r2SCAN+rVV10 gives an unsupported MgO(100) film (NaCl structure, Fm-3m, 7 cation layers) (3×3 cell with bare faces: 1 Zn substituted for Mg, 79 Å² cell, dopant layer = outermost cation layer) (remark: not checked against measurements) a mean effective coordination number of Zn of 5.0, a mean bond length of Zn of 2.111 Å, a mean Bader charge of Zn of 1.26 e and a mean change in the bond vectors far from the dopants of 0.00 Å.